First-principles data

LuInO3 in Ibca by DD-RSH-CAM with spin-orbit coupling -> calculated excess of the least direct gap over the band gap by DD-RSH-CAM 0.00 eV
NaBiS2 in R-3m by DD-RSH-CAM with spin-orbit coupling -> calculated excess of the least direct gap over the band gap by DD-RSH-CAM 0.08 eV